Computed values

crystal & symmetry & system & theory & remark & result \\
\hline
Al(N(CH3)2)2(acac) adsorbed on Al-terminated NiAl(100) & - & acac: acetylacetonate & detailed balance with unit sticking on RPBE//rev-vdW-DF2 & the same calculation in rev-vdW-DF2 missed its lab check on binding energies & lg(k$_{des}$/s⁻¹) at T = 200 °C 5.1; lg(k$_{des}$/s⁻¹) at T = 300 °C 8.0; lg(k$_{des}$/s⁻¹) at T = 400 °C 10.0 \\
HfZrO4 & Pc & N on O's site next to Ti on Hf's site, an ordered alloy, in its lowest form at each charge & DD-r2SCAN & not checked against measurements & (+3/+1) transition level above the valence band 2.31 eV; pressure coefficient of the (+3/+1) charge transition level with respect to the valence band edge -7 meV/GPa; pressure coefficient of the energy separation from the (+3/+1) level up to the CBM 20 meV/GPa \\
H-terminated Si(110) (apart from the reaction site) & - & band of the antisymmetric B-Cl stretch of Cl bonded to B (one mode per cell) at the reacting site after the step BCl3(g) → BCl2* + Cl* (at two bonded surface atoms (bare Si and bare Si)), cell area 1.3 nm² & r2SCAN+rVV10 & the product may have lower forms & mean bond distance of the stretching bonds 1.747 Å; Cartesian interatomic force constant along the bond 17.3 eV/Å² \\
interstitial H in amorphous In-Ga-Mg oxide (In:Ga:Mg = 1:1:1) & - & - & DD-PBE0 & a learned potential made the glass; not checked against measurements & std. dev. over sites of the lowest single-hop barrier for the proton to move to another O, charge +1 0.30 eV \\
aqueous cleavage of the Si-C bond of Si(OH)2-CH2 in the ring Si(OH)2CH2(SiH2CH2) (a cluster model of SiC or SiCO) by F⁻ & - & 1 M etchant, 3 more waters treated explicitly, associative channel & DLPNO-CCSD(T)/CBS//B3LYP-D4 plus ωB97M-V/SMD solvation & this method missed its lab check & maximum Gibbs energy rise from the reactants or any minimum to a later transition state at 25 °C 68.8 kJ mol⁻¹; common logarithm of the transition-state theory (TST) rate per bond per second in 1 molar etchant at 25 °C 0.7 \\
ordered In$_{0.25}$Al$_{0.75}$P & P$\bar{4}$3m & Li atom occupying an In lattice site, ordered phase of the alloy & HSE & - & max. stable charge state q 0.00 e; lowest stable defect charge state -2 e \\
amorphous In-Zn oxide (In:Zn = 5:1) & - & Zn atom (bonded to 4 O at 1.89 to 2.02 Å), defect-free, quenched sample 5 & LAK on r2SCAN geometries & such values missed their lab check; a learned potential made the glass & C_Q(⁶⁷Zn) -23.5 MHz \\
In-Ga-Zn oxide (amorphous, 1:2:1 metal atomic ratio) & - & Zn atom (bonded to 4 O; 2.87 Å from the defect) at interstitial H (charge +1; as a hydroxyl; nearest metals In at 2.6 Å, Zn at 2.7 Å, In at 2.8 Å, Zn at 2.9 Å and In at 3.0 Å) & r²SCAN & not checked against measurements; a learned potential made the glass; without the cell's charged background, about 0.2 eV higher per unit of positive charge; with the core hole its sign may differ & Zn 1s binding energy shift without final-state effects, relative to the Zn average in the defect-free film -0.10 eV; Zn 1s BE shift (initial state only, same atom, defective minus pristine) 0.03 eV \\
pristine AlN(10$\bar{1}$0) & - & C atom (bonded to 2 H and 2 C; one of 2 alike) of intact adsorbed Ru(EtCp)2, adsorbate coverage of 0.59 per nm² & PBEsol ΔSCF on r2SCAN+rVV10 geometries & its lab check passed, but had no case like this; partly dissociated, with a bond stretched by over 18% & C 1s BE (vs. E$_{vac}$ of the adsorbate-free surface, one-point calibration to experiment) 290.32 eV \\
GeTe & R3m & polar rhombohedral, (0001) plane sheared in the [$\bar{1}$2$\bar{1}$0] direction, all other stresses relaxed to zero & r²SCAN & - & lowest phonon frequency at 5.2% shear strain (small-supercell wavevectors, translational modes excluded, negative if imaginary) 1.29 THz \\
gas-phase reaction NiCl$_{2}$ + CH$_{3}$CH$_{2}$OH → Ni(CH$_{3}$CH$_{2}$O)Cl + HCl & - & - & ωB97M-V//ωB97X-D3(BJ) & this method missed its lab check on transition metals' reaction enthalpies & ΔH$_{r}$(T = 298 K) 53.5 kJ mol⁻¹; reaction Gibbs free energy (T = 100 °C, p = 1 bar) 53.1 kJ mol⁻¹; reaction Gibbs free energy (T = 200 °C, p = 1 bar) 53.3 kJ mol⁻¹; reaction Gibbs free energy (T = 300 °C, p = 1 bar) 53.4 kJ mol⁻¹; reaction Gibbs free energy (T = 400 °C, p = 1 bar) 53.5 kJ mol⁻¹ \\
gaseous Hf(tBu)Cl3 & - & name: (tert-butyl)trichlorohafnium & G0W0@ωB97X-D3(BJ)//ωB97X-D3(BJ) & not checked against measurements & BE of occupied level 7 (levels counted from the highest, degeneracies grouped) 13.7 eV; BE of occupied level 8 (levels counted from the highest, degeneracies grouped) 14.1 eV; BE of occupied level 9 (levels counted from the highest, degeneracies grouped) 15.4 eV; BE of occupied level 10 (levels counted from the highest, degeneracies grouped) 15.8 eV; BE of occupied level 11 (levels counted from the highest, degeneracies grouped) 18.2 eV; BE of occupied level 12 (levels counted from the highest, degeneracies grouped) 22.6 eV \\